Calculated properties

According to PBEsol, TiHfCN [I-4m2] has an electron-phonon resistivity at 300 K of 18.3 μΩ·cm.
According to PBEsol, Au3TaSe4 [P-43m] has a volume of 27.2 A^3/atom.
At the r²SCAN+D3(BJ) level, V2Pt2S6TeSe [Cm] (remark: without LO-TO splitting) shows a highest Γ-point phonon frequency of 444 cm⁻¹.
According to LDA, Li2CdSiS3Te [Cm] (remark: doubtful: it includes the strain energy of another functional's geometry) has a formation energy of -0.89 eV atom⁻¹.
According to PBEsol, BaGeN [R-3m] has a ρ × λ parallel to the c axis of 18.38 10⁻¹⁶ Ω m².
At the r2SCAN level, YAl2N3 [Imm2] shows a formation energy of -1.51 eV atom⁻¹.
At the Stillinger-Weber (force field) level, Hg3SSeTe [Imm2] shows a modulus of rigidity (Hill average) of 17.11 GPa, a Young's modulus (Voigt–Reuss–Hill average) of 46.18 GPa, a Voigt-Reuss-Hill Poisson ratio ν_VRH of 0.350, a vL (polycrystal) of 3.025 km/s, a transverse elastic wave velocity in the polycrystal of 1.455 km/s and a θD from the mean sound velocity of 158.9 K.
At the r2SCAN level, Li3AgI4 [I-42m] shows a volume of 33.5 A^3/atom.
According to PET-OMat-S (machine-learned potential), PtPdSn [C2/m] has a formation energy of -0.43 eV atom⁻¹.
According to HSE06, Sc3PdC [I4/mcm] has a computed band-gap energy of 0.00 eV.
At the HSE06 level, awaruite (Ni3Fe) shows a frequency of the lowest Γ-point optical mode (negative values denote imaginary frequencies) of 212.9 cm⁻¹.
According to PBEsol, YLuPSbO8 [I-4m2] has a bulk modulus of 141 GPa.